Calculated properties

1. low-density amorphous InGaZnO4 (4.75 g/cm³), O atom (bonded to 2 In and 1 Ga; 3.24 Å from the defect) at an O vacancy holding one H (charge -1; as H on metal; the missing O was bonded to 2 In and 1 Zn; nearest metals In at 2.1 Å, In at 2.1 Å, Zn at 2.2 Å, Zn at 2.7 Å and Zn at 3.6 Å): HSE06 on r2SCAN geometries (remark: such values missed their lab check; a learned potential made the glass; metals trap two of the electrons, and in HSE06 such forms are almost never as stable as charge +1) quadrupole coupling C_Q of ¹⁷O 6.21 MHz